Calculated properties

A (010) slab of ZnBeSi2N4 (Pc, #7) (against: TiO2) was studied in band alignment (HSE06, as a correction to r²SCAN+rVV10) (remark: about 0.4 eV more on a face of like energy), where its CBO with respect to rutile TiO2 (HSE06, lowest-energy surface) equals 3.86 eV.
Within band alignment (HSE06, as a correction to r²SCAN+rVV10), a (112) slab of scheelite-type AgTcO4 (I4_1/a, #88) (remark: about 0.6 eV more on a face of like energy) is found to have a CBO with respect to rutile TiO2 (HSE06, lowest-energy surface) of -0.52 eV.
Within band alignment (HSE06, as a correction to r²SCAN+rVV10), a (110) slab of bismuth titanium niobium oxide (BiTiNbO6) (Pna2_1, #33) (against: TiO2) (remark: about 0.7 eV less on a face of like energy) is found to have a CBO with respect to rutile TiO2 (HSE06, lowest-energy surface) of 2.30 eV.